Simulation summary

At the r2SCAN-D4//ωB97X-D3(BJ) level, the gas-phase dissociative ionization e⁻ + MoMeF3 → MoMeF2⁺ + F + 2 e⁻ (remark: not checked against measurements) shows a thermochemical threshold energy at 0 K of 13.52 eV.